First-principles data

Ca2LaZn (I4/mmm) by DFT (r2SCAN) -> mean ε2 over 800–2500 nm (interband only, no Drude term) 37